DFT-r2SCAN gives RuCo2Si4 [R-3m, No. 166] a volume of 13 Å³ per atom.
DFT-HSE06 gives MgPd5Zn2 [I4/mmm] a volume of 15 Å³ per atom.
r2SCAN+SOC predicts that Ca2TeF2 [P-3m1, No. 164] (-1% biaxial strain in the (11-20) plane) has a volume of 21 Å³ per atom.
DFT (LDA) gives tetragonal strontium hafnium oxide [I4/mcm, No. 140] (-0.75% uniaxial strain along [110]) a volume of 13 Å³ per atom.
MACE-MPA-0 (machine-learned potential) gives Mg5S2SeTe2 [C2/m, No. 12] a volume of 22 Å³ per atom.
CHGNet 0.3.0 (machine-learned potential) gives In3AlSbP2As [Ima2, No. 46] (-2% biaxial strain in the (001) plane) a volume of 27 Å³ per atom.
DFT-r2SCAN predicts that PdPtSi2 [P4mm, No. 99] (+1% uniaxial strain along [100]) has a volume of 14 Å³ per atom.
DFT-r2SCAN predicts that AgGa6Sn [P4/mmm] has a volume of 19 Å³ per atom.
DFT-PBEsol predicts that CsK2InBr4 [I4/mmm] (at 2 GPa) has a volume of 35 Å³ per atom.
r2SCAN+rVV10 predicts that C12H12Sb2S2 [P-1, No. 2] (at 3 GPa) has a volume of 11 Å³ per atom.
BLYP predicts that 9R-BaGeO3 [R-3m] has a volume of 14 Å³ per atom.
DFT-PBEsol gives NdIr2Cd [Pmma, No. 51] a volume of 20 Å³ per atom.